Relaxed structures from a DFT study of an In vacancy near the interface of Al2O3 on As-terminated In0.5Ga0.5As(001)

They can include metastable forms and reference structures, such as a clean host or a free molecule. Learned potentials proposed many of the starting structures, and made any amorphous part.

A periodic cell (Al58As56Ga24H4In23O81, charge +1), relaxed in r2SCAN:
246
Lattice="11.849 0 0 0 11.7451 0 -0.5169 -0.4714 31.2563" pbc="T T T"
As 0.911 0.732 0.224
As 4.131 4.737 0.228
As 7.895 2.06 0.258
As 8.098 7.718 0.28
As 10.638 4.845 0.413
H 5.248 5.751 0.42
As 0.654 6.518 0.505
As 3.449 9.365 0.655
As 9.577 9.678 0.672
In 11.778 2.749 1.551
In 5.781 8.724 1.554
Ga 2.629 11.486 1.613
Ga 8.48 -0.015 1.738
In 5.675 2.955 1.715
Ga 2.616 5.75 1.908
Ga 8.993 5.928 1.879
In 11.668 8.602 1.938
As 4.044 1.322 3.076
As 10.049 1.364 3.092
As 7.381 4.402 3.148
As 4.178 7.219 3.212
As 7.227 10.163 3.235
As 1.399 4.127 3.275
As 1.369 10.178 3.331
As 10.119 7.243 3.566
Ga 8.657 2.765 4.579
In 5.622 11.662 4.649
Ga 2.741 2.753 4.722
In 5.724 5.739 4.707
Ga 2.807 8.703 4.675
In 11.51 11.62 4.695
In 11.722 5.589 4.801
Ga 8.621 8.726 4.787
As 7.269 1.36 6.102
As 1.405 7.238 6.141
As 1.219 1.383 6.241
As 10.045 4.116 6.197
As 4.156 4.189 6.189
As 7.302 7.205 6.219
As 10.016 10.135 6.225
As 4.066 10.224 6.19
Ga 3.075 6.015 7.352
Ga 8.651 -0.098 7.565
In 5.744 8.776 7.646
Ga 2.694 -0.072 7.708
In 5.745 2.768 7.72
As 11.619 2.907 7.703
Ga 8.745 5.751 7.68
In 11.622 8.633 7.701
As 10.111 1.382 8.948
As 7.349 4.289 9.107
As 4.175 7.223 9.111
As 1.397 10.126 9.116
As 7.378 10.196 9.12
As 4.001 1.45 9.172
As 10.258 6.979 9.195
In 0.313 5.16 10.351
In -0.168 -0.082 10.54
Ga 8.788 2.862 10.521
Ga 8.786 8.621 10.547
In 5.715 -0.079 10.59
Ga 2.551 3.031 10.6
In 5.728 5.714 10.604
Ga 2.737 8.624 10.581
As 1.342 7.084 11.917
As 1.378 1.398 12.03
As 7.404 1.413 11.967
As 10.199 4.236 11.975
As 7.336 7.223 11.998
As 4.195 10.052 11.972
As 10.092 10.179 11.993
As 4.121 4.265 12.079
Ga 2.813 -0.166 13.304
Ga 8.731 5.707 13.356
In -0.174 8.622 13.433
Ga 8.764 -0.025 13.462
In 5.829 2.836 13.539
Ga 2.687 5.721 13.486
In -0.202 2.781 13.633
In 5.774 8.646 13.59
As 4.158 1.251 14.767
As 9.996 7.144 14.848
As 1.431 10.218 14.776
As 4.029 7.133 14.929
As 7.425 10.278 14.878
As 7.363 4.425 15.014
As 1.395 4.258 15.117
As 10.111 1.318 15.151
Ga 8.798 8.778 16.298
Ga 2.864 8.866 16.266
In 5.634 -0.195 16.368
Ga 2.791 2.539 16.387
Ga 8.7 2.93 16.467
In 11.544 5.786 16.478
In 5.546 5.72 16.552
In -0.078 11.491 16.59
As 0.772 7.975 17.492
As 6.604 7.973 17.497
H 8.42 0.337 17.739
As 2.128 0.583 17.749
As 4.568 3.53 17.728
As 7.312 1.375 17.767
As 10.653 9.457 17.913
As 4.68 9.602 17.85
As 9.991 4.516 18.233
H 1.099 7.69 18.945
Al 3.015 3.961 19.424
O 9.614 -0.242 19.73
O 1.41 4.671 19.742
O 6.879 5.902 19.816
O -0.001 1.966 19.944
Al -0.162 3.754 19.853
Al 6.922 7.85 19.9
Al 8.635 5.715 19.966
Al 1.576 1.06 20.053
Al 7.458 1.754 20.198
O 6.944 9.623 20.177
O 4.527 0.352 20.312
O 8.777 7.49 20.394
Al 10.405 1.057 20.486
O 9.132 2.34 20.513
Al 8.34 10.674 20.508
O 2.752 2.495 20.601
O 3.823 5.168 20.551
Al 5.638 10.829 20.631
O 6.083 2.798 20.709
Al 4.488 1.96 20.771
Al 5.475 5.755 20.868
O 7.137 0.173 20.954
Al 2.13 5.846 21.033
O 5.456 7.523 21.077
O 1.147 -0.112 21.262
O 2.636 7.523 21.406
O 11.148 3.869 21.582
O 8.741 4.965 21.598
O 0.384 6.399 21.592
Al 9.851 8.248 21.654
O -0.301 8.902 21.836
O 9.131 9.874 21.873
Al 9.335 3.329 22.007
Al 4.146 8.322 22.008
O 4.742 10.039 22.017
O 10.502 0.748 22.268
O 6.237 5.138 22.4
Al 1.083 7.861 22.384
Al 0.66 10.413 22.356
O 4.397 2.662 22.5
Al 6.171 3.338 22.459
O 1.982 4.772 22.498
O 7.79 2.56 22.638
Al 0.179 4.999 22.622
Al 2.71 3.218 22.777
Al 7.923 5.905 22.916
O 9.291 7.166 22.985
O 1.937 9.406 23.029
Al 9.74 10.857 23.208
Al 11.409 1.849 23.334
O 1.24 2.421 23.317
Al 4.796 10.979 23.579
O 5.891 0.752 23.738
O 10.098 3.006 23.669
O 4.105 7.722 23.716
O 11.416 10.739 23.809
O 8.478 0.027 24.008
Al 7.476 1.481 24.004
O 3.535 0.516 24.121
O 1.234 7.303 24.087
O 7.093 7.069 24.223
O 6.108 3.157 24.311
O 11.444 5.173 24.315
Al 4.637 1.941 24.434
O 8.309 4.86 24.383
O 6.139 10.016 24.375
O 9.064 9.442 24.528
O 3.221 3.303 24.626
Al 8.813 7.721 24.619
Al 2.583 8.571 24.558
Al 5.399 7.191 24.782
Al 9.955 4.298 24.894
O 3.769 9.968 24.852
O -0.052 1.403 25.021
Al 7.724 10.451 24.963
Al 6.679 4.628 25.108
Al 1.512 2.386 25.22
O 5.118 5.486 25.271
Al 0.818 6.083 25.317
Al -0.138 -0.292 25.395
Al 3.017 -0.301 25.672
O 7.899 1.662 25.802
Al 3.608 4.618 25.812
O 2.476 5.897 25.943
O 1.35 10.738 25.938
O 9.567 6.967 25.962
Al 5.323 9.85 25.992
O 2.451 1.298 26.287
O 4.94 1.962 26.261
O 0.971 3.68 26.25
O 5.332 8.091 26.321
O 2.235 8.435 26.32
O 9.857 3.454 26.443
O 10.312 0.022 26.484
Al 9.533 1.658 26.589
O 7.116 10.257 26.601
Al 6.557 2.321 26.76
O 6.814 4.086 26.757
O 0.301 6.694 26.913
O 4.41 11.103 26.887
Al 10.592 7.536 27.242
O 11.145 9.236 27.273
Al 1.137 9.548 27.342
Al 3.5 2.031 27.532
O 3.516 3.851 27.453
Al 2.151 6.98 27.471
Al 1.093 3.646 27.987
Al 10.622 10.811 27.994
Al 5.209 7.613 28.052
Al 9.687 3.701 28.288
O 3.834 6.52 28.252
Al 7.686 10.015 28.268
O 9.376 1.924 28.365
O 6.897 2.018 28.43
Al 6.749 4.83 28.355
O 6.586 6.567 28.436
O 8.385 8.458 28.404
O 0.463 11.118 28.382
O 1.849 2.125 28.625
O 11.343 4.097 28.694
O 1.682 5.276 28.716
O 1.773 8.436 28.665
O 9.05 11.105 28.737
Al 4.747 11.21 28.65
O 8.459 4.898 28.769
O 10.335 6.749 28.837
O 4.701 9.147 28.8
O 4.446 1.33 28.901
Al 3.611 4.885 28.976
O 6.543 11.171 29.019
Al 8.432 6.843 29.094
Al 8 0.801 29.204
O 5.415 4.086 29.233
O 2.973 11.03 29.199
Al 1.55 0.452 29.346
Al -0.087 5.73 29.342
Al 3.054 9.267 29.592
Al 5.663 2.34 29.696
H 9.504 9.4 30.504

A periodic cell (Al58As56Ga24H4In23O81, charge +1), relaxed in r2SCAN:
246
Lattice="11.849 0 0 0 11.7451 0 -0.5169 -0.4714 31.2563" pbc="T T T"
As 0.955 0.749 0.237
As 7.95 2.062 0.246
As 4.185 4.734 0.235
As 8.132 7.723 0.291
As 10.699 4.87 0.42
H 5.288 5.769 0.404
As 0.71 6.549 0.507
As 3.484 9.367 0.655
As 9.611 9.687 0.676
In 0.004 2.782 1.558
In 5.814 8.725 1.563
Ga 2.675 11.487 1.613
Ga 8.522 -0.003 1.748
In 5.778 2.97 1.72
Ga 2.667 5.756 1.905
Ga 9.044 5.934 1.887
In 11.714 8.629 1.94
As 4.133 1.329 3.038
As 10.118 1.386 3.083
As 7.469 4.41 3.19
As 4.222 7.215 3.213
As 7.266 10.166 3.245
As 1.468 4.149 3.295
As 1.424 10.182 3.345
As 10.173 7.252 3.565
Ga 8.808 2.796 4.62
In 11.604 -0.056 4.691
Ga 2.904 2.792 4.681
In 5.765 5.74 4.711
Ga 2.844 8.678 4.693
In 5.652 11.659 4.655
In -0.038 5.649 4.822
Ga 8.662 8.714 4.781
As 7.334 1.389 6.103
As 1.413 1.423 6.175
As 4.235 4.22 6.191
As 1.487 7.246 6.194
As 7.347 7.183 6.225
As 4.107 10.197 6.193
As 10.1 10.155 6.193
As 10.226 4.139 6.272
Ga 8.404 11.366 7.372
Ga 2.819 5.721 7.566
In 5.685 8.656 7.648
As -0.123 2.649 7.715
In 5.791 2.786 7.727
Ga 8.74 5.678 7.695
In 11.72 8.691 7.706
Ga 2.693 11.604 7.699
As 1.357 4.225 8.946
As 4.126 1.315 9.11
As 4.09 7.176 9.103
As 10.059 7.215 9.104
As 7.29 10.155 9.132
As 7.481 4.151 9.181
As 1.204 10.355 9.21
In 11.144 0.426 10.348
Ga 2.719 2.776 10.53
In 11.591 5.652 10.537
Ga 2.672 8.707 10.532
In 5.719 -0.103 10.638
Ga 8.959 2.57 10.576
In 5.746 5.697 10.562
Ga 8.722 8.715 10.595
As 1.27 1.371 11.923
As 7.364 1.389 12.039
As 4.09 4.245 12.004
As 1.341 7.156 11.952
As 7.297 7.23 11.993
As 4.145 10.052 11.98
As 10.096 10.268 11.95
As 10.079 4.182 12.08
Ga 2.717 -0.153 13.251
Ga 8.638 5.713 13.405
In -0.212 8.693 13.425
Ga 8.737 -0.061 13.487
In 5.76 2.852 13.539
Ga 2.661 5.681 13.461
In -0.138 2.802 13.636
In 5.729 8.639 13.591
As 4.088 1.246 14.74
As 9.962 7.171 14.827
As 1.393 10.251 14.785
As 3.99 7.113 14.912
As 7.384 10.263 14.893
As 7.298 4.417 15.041
As 10.109 1.337 15.128
As 1.397 4.276 15.149
Ga 2.828 8.865 16.243
In 5.58 -0.196 16.348
Ga 8.757 8.774 16.307
Ga 2.776 2.525 16.401
Ga 8.682 2.917 16.459
In 11.503 5.806 16.461
In -0.117 -0.232 16.605
In 5.497 5.72 16.571
As 0.738 7.986 17.481
As 6.56 7.969 17.502
H 8.385 0.308 17.712
As 4.556 3.512 17.74
As 2.107 0.577 17.761
As 7.288 1.358 17.755
As 4.636 9.597 17.837
As 10.619 9.463 17.914
As 9.978 4.515 18.225
H 1.075 7.696 18.93
Al 3.009 3.96 19.431
O 9.606 -0.23 19.725
O 1.407 4.675 19.742
Al -0.167 3.759 19.849
O 6.874 5.904 19.815
O -0.003 1.971 19.949
Al 6.913 7.854 19.9
Al 8.629 5.717 19.964
Al 1.573 1.064 20.065
Al 7.462 1.752 20.186
O 6.937 9.63 20.17
O 4.53 0.357 20.307
O 8.77 7.493 20.392
Al 10.402 1.063 20.486
O 9.131 2.346 20.508
Al 8.339 10.676 20.503
O 2.748 2.498 20.622
O 3.822 5.17 20.551
Al 5.642 10.839 20.642
O 6.093 2.801 20.705
Al 4.495 1.967 20.764
Al 5.474 5.757 20.872
O 7.14 0.176 20.959
Al 2.132 5.849 21.036
O 5.456 7.526 21.083
O 1.149 -0.11 21.272
O 2.639 7.525 21.41
O 11.145 3.877 21.577
O 8.74 4.968 21.594
O 0.388 6.401 21.595
Al 9.852 8.25 21.651
O -0.298 8.903 21.841
O 9.135 9.877 21.867
Al 9.338 3.333 22.005
Al 4.147 8.326 22.012
O 4.745 10.044 22.021
O 10.502 0.749 22.267
O 6.24 5.139 22.401
Al 1.086 7.86 22.391
Al 0.665 10.412 22.361
O 4.408 2.662 22.497
Al 6.179 3.338 22.458
O 1.985 4.768 22.496
O 7.798 2.562 22.64
Al 0.183 4.998 22.621
Al 2.714 3.21 22.762
Al 7.928 5.908 22.914
O 9.298 7.167 22.982
O 1.942 9.405 23.035
Al 9.745 10.857 23.205
Al 11.414 1.845 23.335
O 1.245 2.417 23.315
Al 4.803 10.981 23.585
O 5.899 0.752 23.74
O 10.106 3.007 23.665
O 4.112 7.723 23.719
O 11.422 10.744 23.81
O 8.484 0.025 24.007
Al 7.484 1.481 24.004
O 3.543 0.516 24.122
O 1.242 7.3 24.093
O 7.101 7.07 24.223
O 6.116 3.158 24.31
O -0.397 5.173 24.315
Al 4.644 1.943 24.433
O 8.319 4.862 24.379
O 6.147 10.015 24.377
O 9.073 9.441 24.523
O 3.228 3.302 24.621
Al 8.824 7.72 24.619
Al 2.591 8.57 24.562
Al 5.407 7.19 24.783
Al 9.963 4.299 24.891
O 3.777 9.969 24.855
O -0.046 1.407 25.026
Al 7.733 10.45 24.963
Al 6.688 4.629 25.106
Al 1.523 2.389 25.217
O 5.128 5.485 25.271
Al 0.831 6.074 25.321
Al -0.127 -0.289 25.396
Al 3.027 -0.299 25.674
O 7.912 1.665 25.8
Al 3.618 4.616 25.809
O 2.492 5.899 25.944
O 1.36 10.74 25.941
O 9.58 6.969 25.963
Al 5.333 9.849 25.994
O 0.986 3.688 26.247
O 2.462 1.301 26.287
O 4.952 1.965 26.261
O 5.344 8.09 26.322
O 2.247 8.436 26.325
O 9.871 3.456 26.439
O 10.322 0.019 26.484
Al 9.549 1.659 26.583
O 7.128 10.254 26.602
Al 6.57 2.323 26.757
O 6.832 4.088 26.754
O 0.316 6.691 26.915
O 4.423 11.106 26.886
Al 10.608 7.534 27.243
O 11.16 9.234 27.275
Al 1.151 9.549 27.346
Al 3.514 2.031 27.533
O 3.528 3.851 27.453
Al 2.166 6.98 27.473
Al 1.112 3.65 27.985
Al 10.636 10.81 27.993
Al 5.226 7.612 28.054
Al 9.704 3.702 28.282
O 3.85 6.521 28.255
Al 7.699 10.015 28.269
O 9.395 1.924 28.359
O 6.915 2.017 28.426
Al 6.769 4.832 28.352
O 6.604 6.567 28.441
O 8.399 8.459 28.409
O 0.474 11.119 28.388
O 1.864 2.126 28.623
Al 4.763 11.212 28.649
O 11.36 4.098 28.692
O 1.701 5.274 28.722
O 1.789 8.436 28.668
O 9.065 11.104 28.736
O 8.477 4.896 28.772
O 10.351 6.75 28.84
O 4.719 9.148 28.797
O 4.462 1.331 28.903
Al 3.631 4.884 28.977
O 6.558 11.174 29.019
Al 8.45 6.845 29.1
Al 8.021 0.803 29.196
O 5.435 4.084 29.225
O 2.988 11.03 29.196
Al 1.568 0.454 29.346
Al -0.072 5.728 29.351
Al 3.073 9.267 29.591
Al 5.684 2.34 29.694
H 9.53 9.413 30.506

A periodic cell (Al58As56Ga24H4In23O81, charge +3), relaxed in r2SCAN:
246
Lattice="11.849 0 0 0 11.7451 0 -0.5169 -0.4714 31.2563" pbc="T T T"
As 0.921 0.732 0.205
As 7.991 2.073 0.22
As 4.18 4.753 0.22
As 8.128 7.744 0.284
As 10.666 4.881 0.386
H 5.255 5.815 0.396
As 0.673 6.543 0.36
As 3.49 9.396 0.672
As 9.613 9.702 0.663
In -0.025 2.777 1.471
In 5.823 8.729 1.549
In 5.847 3.036 1.615
Ga 2.676 11.536 1.551
Ga 8.49 0.005 1.702
Ga 2.605 5.792 1.82
Ga 9.049 5.97 1.88
In 11.746 8.602 1.857
As 4.233 1.341 2.931
As 10.06 1.453 3.057
As 1.391 4.157 3.24
As 7.452 4.46 3.172
As 4.18 7.213 3.176
As 7.258 10.182 3.229
As 1.457 10.196 3.306
As 10.184 7.3 3.547
Ga 3.224 3.093 4.281
In 11.307 11.397 4.416
Ga 8.726 2.845 4.624
In 5.704 -0.034 4.65
In 5.724 5.761 4.69
Ga 2.809 8.634 4.679
In 11.744 5.643 4.819
Ga 8.649 8.748 4.777
As 7.355 1.385 6.095
As 4.136 10.18 6.117
As 4.183 4.201 6.193
As 1.462 7.201 6.17
As 7.308 7.216 6.188
As 10.096 4.205 6.292
As 10.019 10.171 6.273
As 11.636 2.65 7.479
Ga 8.681 -0.033 7.631
Ga 2.712 5.658 7.592
In 11.673 8.627 7.635
In 5.797 2.758 7.663
Ga 8.665 5.768 7.701
In 5.721 8.683 7.677
Ga 3.054 11.273 7.975
As 10.11 1.481 9.041
As 1.195 4.152 8.964
As 4.143 1.333 9.131
As 7.28 4.322 9.131
As 4.076 7.138 9.06
As 10.017 7.246 9.12
As 7.324 10.225 9.096
As 1.361 10.081 9.18
Ga 2.665 2.774 10.534
In 11.642 -0.07 10.581
Ga 8.694 2.898 10.561
In 11.542 5.683 10.562
In 5.652 5.76 10.631
Ga 2.758 8.553 10.613
Ga 8.655 8.742 10.595
In 5.755 -0.14 10.684
As 1.358 1.382 12.045
As 7.375 1.429 12.02
As 4.047 4.222 12.016
As 1.323 7.112 12.001
As 7.277 7.246 12.022
As 4.162 10.024 12.008
As 10.05 10.203 12.028
As 10.042 4.218 12.102
Ga 2.78 -0.179 13.333
Ga 8.616 5.731 13.444
Ga 8.744 -0.004 13.517
Ga 2.637 5.641 13.506
In -0.221 8.654 13.496
In 5.754 2.847 13.555
In -0.201 2.794 13.664
In 5.736 8.639 13.653
As 4.121 1.241 14.786
As 1.389 10.238 14.808
As 3.976 7.096 14.923
As 9.945 7.157 14.876
As 7.393 10.288 14.905
As 7.275 4.422 15.056
As 10.093 1.338 15.173
As 1.362 4.252 15.163
Ga 2.822 8.85 16.261
Ga 8.755 8.787 16.333
In 5.599 -0.191 16.4
Ga 2.762 2.515 16.42
Ga 8.662 2.939 16.495
In 11.495 5.796 16.503
In -0.111 -0.241 16.64
In 5.479 5.719 16.597
As 0.738 7.976 17.5
As 6.558 7.97 17.5
H 8.397 0.329 17.736
As 4.538 3.512 17.745
As 2.116 0.562 17.773
As 7.29 1.367 17.785
As 4.629 9.587 17.839
As 10.62 9.461 17.939
As 9.967 4.499 18.236
H 1.075 7.691 18.948
Al 2.996 3.959 19.446
O 9.596 -0.242 19.721
O 1.391 4.668 19.751
O 6.853 5.905 19.813
Al -0.173 3.743 19.864
Al 6.898 7.852 19.906
O -0.005 1.956 19.95
Al 8.608 5.714 19.96
Al 1.569 1.05 20.077
Al 7.454 1.753 20.222
O 6.921 9.629 20.168
O 4.524 0.348 20.296
O 8.757 7.489 20.384
Al 10.395 1.049 20.484
O 9.132 2.339 20.504
Al 8.327 10.67 20.507
O 2.741 2.492 20.634
O 3.806 5.166 20.56
O 6.072 2.803 20.701
Al 5.632 10.834 20.656
Al 4.487 1.952 20.772
Al 5.457 5.757 20.876
O 7.131 0.17 20.972
Al 2.111 5.843 21.051
O 5.436 7.525 21.085
O 1.154 -0.131 21.275
O 2.614 7.514 21.436
O 11.139 3.862 21.59
O 8.727 4.958 21.583
O 0.367 6.387 21.621
Al 9.844 8.241 21.643
O -0.309 8.889 21.857
O 9.126 9.866 21.865
Al 9.331 3.326 22
Al 4.125 8.319 22.02
O 4.724 10.038 22.023
O 10.497 0.738 22.263
O 6.229 5.138 22.402
Al 1.058 7.836 22.434
Al 0.662 10.394 22.365
O 4.402 2.643 22.504
Al 6.166 3.337 22.454
O 1.973 4.753 22.504
O 7.781 2.549 22.615
Al 0.174 4.983 22.644
Al 2.702 3.192 22.748
Al 7.919 5.902 22.902
O 9.284 7.157 22.969
O 1.92 9.379 23.064
Al 9.745 10.849 23.198
Al 11.4 1.837 23.335
O 1.236 2.399 23.317
Al 4.791 10.969 23.585
O 5.895 0.738 23.741
O 10.083 2.992 23.663
O 4.095 7.717 23.73
O 11.421 10.749 23.81
O 8.478 0.013 23.993
Al 7.483 1.47 23.986
O 3.535 0.506 24.12
O 1.207 7.272 24.149
O 7.096 7.06 24.23
O 6.112 3.154 24.307
O 11.443 5.15 24.34
Al 4.64 1.933 24.419
O 8.308 4.856 24.365
O 6.134 9.995 24.37
O 9.067 9.434 24.524
O 3.22 3.296 24.616
Al 8.82 7.713 24.602
Al 2.576 8.551 24.577
Al 5.402 7.197 24.784
Al 9.941 4.29 24.88
O 3.764 9.958 24.867
Al 7.721 10.442 24.946
O -0.067 1.424 25.042
Al 6.675 4.639 25.085
Al 1.521 2.396 25.209
O 5.115 5.49 25.263
Al -0.126 -0.284 25.39
Al 0.813 6.021 25.388
Al 3.018 -0.302 25.67
O 7.93 1.669 25.778
Al 3.613 4.615 25.795
O 9.609 6.962 25.931
O 2.493 5.907 25.978
Al 5.323 9.852 25.99
O 1.353 10.741 25.952
O 4.961 1.941 26.248
O 1.007 3.717 26.239
O 2.455 1.304 26.281
O 5.342 8.094 26.33
O 2.22 8.427 26.339
O 9.872 3.461 26.432
O 10.324 0.011 26.481
Al 9.569 1.662 26.557
O 7.116 10.277 26.591
Al 6.582 2.328 26.717
O 6.826 4.095 26.734
O 4.408 11.1 26.895
O 0.296 6.624 27.063
Al 10.56 7.568 27.238
O 11.165 9.234 27.274
O 3.561 3.838 27.434
Al 1.15 9.55 27.356
Al 3.538 2.021 27.505
Al 2.227 6.993 27.486
Al 1.131 3.632 27.982
Al 10.639 10.814 27.984
Al 5.252 7.622 28.059
Al 7.696 10.03 28.248
O 9.416 1.922 28.345
Al 9.715 3.706 28.266
Al 6.779 4.824 28.334
O 3.882 6.527 28.269
O 6.93 2.026 28.393
O 6.618 6.562 28.442
O 8.383 8.467 28.376
O 0.479 11.107 28.397
O 1.873 2.116 28.621
O 11.373 4.133 28.646
Al 4.771 11.216 28.647
O 1.763 5.241 28.708
O 1.807 8.433 28.685
O 9.071 11.102 28.733
O 8.481 4.888 28.765
O 10.298 6.782 28.824
O 4.736 9.152 28.818
O 4.47 1.333 28.896
Al 3.654 4.873 28.95
O 6.568 11.191 29.017
Al -0.021 5.824 29.078
Al 8.433 6.85 29.075
Al 8.041 0.815 29.153
O 5.448 4.085 29.224
O 2.999 11.034 29.217
Al 1.576 0.45 29.327
Al 3.089 9.272 29.596
Al 5.702 2.34 29.65
H 9.5 9.437 30.486

A periodic cell (Al58As56Ga24H4In23O81, charge +2, net moment 1 μB), relaxed in r2SCAN:
246
Lattice="11.849 0 0 0 11.7451 0 -0.5169 -0.4714 31.2563" pbc="T T T"
As 0.914 0.725 0.21
As 7.994 2.069 0.233
As 4.162 4.742 0.223
As 8.127 7.74 0.287
As 10.668 4.887 0.429
H 5.249 5.792 0.406
As 0.669 6.562 0.503
As 3.459 9.36 0.658
As 9.618 9.694 0.683
In 11.765 2.739 1.507
In 5.806 8.736 1.544
In 5.835 2.998 1.609
Ga 2.622 11.472 1.591
Ga 8.537 0.001 1.752
Ga 2.621 5.763 1.874
Ga 9.025 5.968 1.893
In 11.717 8.665 1.974
As 4.214 1.312 2.927
As 10.105 1.39 3.129
As 7.428 4.446 3.16
As 4.184 7.215 3.189
As 7.259 10.171 3.229
As 1.378 4.12 3.255
As 1.409 10.252 3.401
As 10.16 7.274 3.576
Ga 3.203 3.048 4.298
In 5.709 -0.038 4.646
Ga 8.73 2.829 4.58
In 5.728 5.76 4.697
Ga 2.797 8.658 4.661
In 11.669 0.091 4.838
In 11.752 5.63 4.832
Ga 8.668 8.772 4.784
As 7.365 1.376 6.088
As 4.15 10.166 6.118
As 4.177 4.197 6.187
As 1.46 7.212 6.17
As 7.32 7.213 6.189
As 10.069 10.224 6.189
As 10.083 4.184 6.273
As 11.627 2.618 7.449
Ga 8.693 -0.09 7.596
In 5.795 2.744 7.642
Ga 2.707 5.659 7.584
In 11.627 8.649 7.592
Ga 8.664 5.753 7.691
In 5.724 8.666 7.67
Ga 3.03 11.271 7.944
As 10.096 1.45 9.015
As 1.209 4.149 8.958
As 4.133 1.325 9.114
As 7.278 4.304 9.121
As 4.075 7.13 9.055
As 10.021 7.234 9.109
As 7.323 10.208 9.089
As 1.35 10.062 9.159
Ga 2.668 2.778 10.518
Ga 8.7 2.88 10.538
In 11.557 5.677 10.54
In 11.644 -0.077 10.554
In 5.654 5.748 10.615
Ga 2.753 8.551 10.594
Ga 8.658 8.728 10.577
In 5.751 -0.146 10.656
As 1.359 1.376 12.027
As 7.374 1.418 12.004
As 4.052 4.216 12.013
As 1.324 7.109 11.995
As 7.278 7.235 12.011
As 4.159 10.023 11.992
As 10.053 10.197 12.013
As 10.046 4.212 12.079
Ga 2.78 -0.181 13.317
Ga 8.621 5.72 13.424
Ga 8.744 -0.013 13.497
In 5.759 2.84 13.54
Ga 2.64 5.638 13.494
In -0.22 8.651 13.481
In -0.2 2.788 13.642
In 5.734 8.636 13.63
As 4.126 1.235 14.776
As 1.392 10.233 14.797
As 3.978 7.095 14.913
As 9.946 7.149 14.861
As 7.394 10.281 14.891
As 7.281 4.415 15.044
As 10.093 1.334 15.159
As 1.363 4.243 15.151
Ga 2.826 8.848 16.251
Ga 8.757 8.779 16.316
In 5.604 -0.198 16.387
Ga 2.768 2.511 16.408
Ga 8.664 2.933 16.483
In 11.498 5.792 16.487
In -0.111 -0.245 16.622
In 5.486 5.718 16.579
As 0.738 7.973 17.489
As 6.563 7.967 17.496
H 8.405 0.327 17.737
As 4.545 3.515 17.73
As 2.113 0.558 17.76
As 7.295 1.362 17.781
As 4.633 9.584 17.833
As 10.619 9.457 17.923
As 9.97 4.505 18.232
H 1.069 7.683 18.939
Al 3.006 3.957 19.432
O 9.612 -0.237 19.724
O 1.402 4.671 19.739
O 6.866 5.907 19.809
O -0.004 1.967 19.94
Al -0.167 3.753 19.852
Al 6.91 7.857 19.9
Al 8.619 5.718 19.963
Al 1.571 1.06 20.06
Al 7.457 1.756 20.217
O 6.935 9.635 20.162
O 4.539 0.351 20.3
O 8.766 7.493 20.388
Al 10.403 1.058 20.487
O 9.133 2.344 20.507
O 3.817 5.168 20.548
Al 8.341 10.674 20.504
O 2.749 2.487 20.597
O 6.076 2.8 20.707
Al 5.65 10.84 20.659
Al 4.485 1.956 20.774
Al 5.467 5.76 20.87
O 7.147 0.173 20.975
Al 2.127 5.847 21.034
O 5.451 7.53 21.078
O 1.147 -0.113 21.264
O 2.635 7.522 21.408
O 11.143 3.874 21.577
O 8.734 4.967 21.589
O 0.384 6.4 21.592
Al 9.851 8.246 21.649
O -0.301 8.901 21.837
O 9.131 9.871 21.867
Al 9.334 3.334 22.003
Al 4.141 8.327 22.012
O 4.745 10.044 22.025
O 10.5 0.749 22.267
O 6.233 5.142 22.398
Al 1.082 7.859 22.389
Al 0.663 10.41 22.356
O 4.393 2.66 22.5
Al 6.167 3.342 22.458
O 1.979 4.766 22.495
O 7.787 2.56 22.625
Al 0.177 5 22.62
Al 2.708 3.217 22.789
Al 7.922 5.909 22.91
O 9.293 7.165 22.98
O 1.942 9.404 23.03
Al 9.742 10.85 23.205
Al 11.405 1.846 23.338
O 1.239 2.413 23.326
Al 4.799 10.98 23.588
O 5.894 0.753 23.734
O 10.096 3.008 23.663
O 4.107 7.724 23.718
O 11.421 10.743 23.805
O 8.481 0.022 24.003
Al 7.483 1.477 23.993
O 3.539 0.516 24.125
O 1.236 7.301 24.092
O 7.096 7.069 24.223
O 6.109 3.162 24.307
O -0.4 5.172 24.314
Al 4.641 1.941 24.432
O 8.312 4.862 24.373
O 6.144 10.017 24.38
O 9.07 9.439 24.524
O 3.222 3.303 24.628
Al 8.819 7.717 24.617
Al 2.587 8.57 24.559
Al 5.402 7.195 24.784
Al 9.956 4.304 24.886
O 3.774 9.968 24.856
O -0.067 1.41 25.034
Al 7.731 10.449 24.965
Al 6.682 4.636 25.1
Al 1.51 2.385 25.227
O 5.122 5.489 25.271
Al 0.824 6.077 25.321
Al -0.134 -0.293 25.392
Al 3.021 -0.3 25.673
O 7.914 1.669 25.787
Al 3.615 4.619 25.81
O 2.483 5.898 25.946
O 1.354 10.738 25.936
O 9.576 6.964 25.96
Al 5.329 9.851 25.995
O 2.455 1.298 26.29
O 4.95 1.962 26.259
O 0.977 3.684 26.255
O 5.339 8.093 26.325
O 2.24 8.436 26.322
O 9.867 3.461 26.434
O 10.312 0.009 26.478
Al 9.555 1.66 26.566
O 7.124 10.257 26.605
Al 6.572 2.327 26.741
O 6.828 4.093 26.748
O 0.311 6.686 26.923
O 4.414 11.103 26.892
Al 10.602 7.534 27.239
O 11.155 9.231 27.27
Al 1.144 9.546 27.339
Al 3.514 2.031 27.528
O 3.526 3.85 27.451
Al 2.164 6.983 27.468
Al 1.103 3.644 27.991
Al 10.63 10.806 27.986
Al 5.222 7.615 28.055
O 9.394 1.922 28.346
Al 9.698 3.703 28.269
Al 6.765 4.836 28.345
O 3.845 6.523 28.254
Al 7.695 10.016 28.27
O 6.914 2.02 28.413
O 6.601 6.571 28.443
O 8.397 8.461 28.411
O 0.471 11.116 28.379
O 1.861 2.124 28.629
O 11.35 4.097 28.698
O 1.697 5.269 28.725
O 1.783 8.437 28.666
O 9.063 11.103 28.737
Al 4.76 11.214 28.652
O 8.473 4.896 28.77
O 10.345 6.751 28.838
O 4.715 9.148 28.809
O 4.461 1.334 28.903
Al 3.625 4.885 28.967
O 6.556 11.179 29.021
Al 8.446 6.844 29.091
Al 8.023 0.806 29.175
O 5.431 4.091 29.221
O 2.986 11.033 29.209
Al 1.561 0.45 29.334
Al -0.072 5.733 29.33
Al 3.065 9.268 29.588
Al 5.686 2.349 29.673
H 9.542 9.424 30.516
